First-principles data

DFT (r2SCAN) predicts that MgTi3C (No. 221) has an enthalpy of formation of -0.42 eV/atom.
r2SCAN+rVV10 predicts that CaCrCl6 (No. 148) has a DOS near EF (about ±0.2 eV) of 0.521 states/eV per atom, a spin polarization around the Fermi energy of 98.74 % and a maximum atom-resolved spin moment of 2.414 Bohr magnetons.
DFT (r2SCAN) gives Ga3AlBN5 (No. 160) an electron effective mass of 0.26 m_0.
BEEF-vdW predicts that Mg2AgAlTe4 (No. 121) has a Debye temperature (elastic) of 182.9 K.
DFT (PBEsol) gives La2CoIn8 (No. 123) a mean atomic volume of 23.9 Å3/atom.
B3PW91 gives sodium trifluorozincate (No. 161) a theoretical band-gap energy of 6.37 eV.
Hartree-Fock gives CaSnC2O6 (No. 148) a theoretical band-gap energy of 11.30 eV.
DFT (PBEsol) predicts that YScPt2 (No. 123) has a B0 of 136 GPa.